DFT results

Task: estimate the HSE06 result for Cd$_{5}$HgSe$_{3}$Te$_{3}$ [P3m1].
Answer: lattice parameter a 4.496 Å and unit-cell edge length c 22.05 Å

Measurements on undoped KTaO3 (Pm-3m) find a band gap of 3.4 eV.
Q: What does r2SCANh+SOC give for a neutral O self-interstitial in cubic potassium metatantalate (supercell size: 40 atoms)?
A: The calculated max. energy gap near E$_{F}$ is 2.971 eV and the calculated gap between the highest occupied and lowest unoccupied levels is 2.971 eV.

Task: estimate the OFR2 result for a neutral Sc antisite on the Pd site (12-fold site) in ScPd$_{5}$S [P4/mmm] (28-atom supercell, elemental reference states) (remark: doubtful: it includes the strain energy of another functional's geometry).
Answer: formation energy 0.18 eV

Q: What does HSE06 give for the Ba$_{5}$Sr$_{4}$(100) surface [I4/mmm] (14.3 Å thick film)?
A: The work function is 2.41 eV.

Q: What does HSE06 give for Sn at the Bi position in LaGaSbBi [P2$_{1}$] (substituted fraction x = 1/8)?
A: The calculated gap between the highest occupied and lowest unoccupied levels is 0.000 eV.

Task: estimate the HSEsol result for the Nb$_{5}$Se$_{4}$(101) surface [I4/m] (9.7 Å thick film).
Answer: DOS within ~0.2 eV of E$_{F}$ 0.474 states/eV per atom

Task: estimate the MS0 result for Au4Sn3Sb [Pmm2].
Answer: formation energy per atom -0.19 eV atom⁻¹

Q: What does PBEsol give for a neutral Hf antisite on the Zr site in Hf$_{2}$ZrCr$_{2}$N$_{5}$ [R$\bar{3}$m] (supercell size: 40 atoms)?
A: The DOS within ~0.4 eV of E$_{F}$ is 0.377 states/eV per atom, the electron spin polarization in an energy window around E$_{F}$ is 9.85 %, the M$_{tot}$ per cell is 19.09 μB and the largest on-site spin moment is 2.155 μB.

Task: estimate the PBEsol result for a neutral Au vacancy in SrAuBi [P6$_{3}$mc] (supercell size: 24 atoms).
Answer: average outward breathing displacement of the defect's nearest neighbours -0.174 Å and largest host-atom relaxation distance 0.203 Å

Q: What does PBEsol give for a (100) surface slab of Ba$_{2}$MgAsSb (around 10 Å in thickness, indices relative to the ordered structure's axes, outermost Ba exchanged for Sr)?
A: The calculated minimum vertical band gap is 0.755 eV.

Task: estimate the PET-OMAD-S (machine-learned potential) result for Zn at the Ga position (site 3 of 4) in Ga$_{2}$AsSb [Pmn2$_{1}$] (substituted fraction x = 1/16).
Answer: energy of substitution 0.42 eV

Task: estimate the HSE06 result for the CdSn$_{4}$Te$_{5}$(100) surface [I4/mmm] (8.8 Å thick film).
Answer: calculated band-gap energy 0.90 eV